Simulation summary

When a complex of a nitrogen atom occupying an oxygen lattice site and a nitrogen atom occupying an oxygen lattice site (N_O–N_O) in ferroelectric orthorhombic HfO2 (charge +3, spin 1/2, on the O site with 3 Hf at a mean 2.10 Å and the O site with 4 Hf at a mean 2.18 Å, about C1 symmetry, nucleus: O with 3 Hf at 2.02 to 2.10 Å, 2.87 Å from the atom with the most spin) is calculated with r²SCAN on HSE06 geometries (remark: the electron may be partly the host's own), the net spin on the atom (in its Voronoi cell) is 0.016 electrons.

When a copper atom occupying a silicon lattice site (Cu_Si) in 3C-SiC in F-43m, No. 216 (3C polytype, charge -1, spin 1, about C3v symmetry, nucleus: Si with 4 C at 1.82 to 1.90 Å, 3.03 Å from the atom with the most spin, mean of 3 alike) is calculated with DFT-HSE06, the net spin on the atom (in its Voronoi cell) is 0.007 electrons, the net s spin on the atom (in its PAW sphere) is 0.001 electrons, the net p spin on the atom (in its PAW sphere) is 0.003 electrons and the net d spin on the atom (in its PAW sphere) is 0.002 electrons.